DFT results

Task: estimate the DFT (r2SCAN) result for the Va_{Ga}^{×} defect in Fe7Ga (I4/mmm, tetragonal) (32-atom cell).
Answer: average DOS within approximately ±0.4 eV of the Fermi level 0.634 states/eV per atom, spin polarization around the Fermi energy -51.43 %, cell spin magnetic moment 72.95 Bohr magnetons and maximum atom-resolved spin moment 2.858 Bohr magnetons

Q: What does DFT-PBEsol give for Zr2Ta3Si4 (P21/c)?
A: The average DOS within approximately ±0.4 eV of the Fermi level is 0.349 states/eV per atom, the Voigt–Reuss–Hill shear modulus is 121.4 GPa, the VRH-averaged elastic modulus E is 300.5 GPa, the Poisson's ratio νH in the Hill approximation is 0.238, the polycrystalline longitudinal sound velocity is 6.091 km s⁻¹ and the shear sound speed (polycrystalline) is 3.573 km s⁻¹.

Task: estimate the MS1 result for the Lu_{Sc} defect (9-fold site) in Sc6Ru5Sn (C2/m, monoclinic) (1 in 12).
Answer: average DOS within approximately ±0.4 eV of the Fermi level 0.413 states/eV per atom

Q: What does DFT-PBEsol give for the Ge_{Ca}^{×} defect in CaGeN (P4/nmm, tetragonal) (24-atom cell)?
A: The average DOS within approximately ±0.4 eV of the Fermi level is 0.164 states/eV per atom.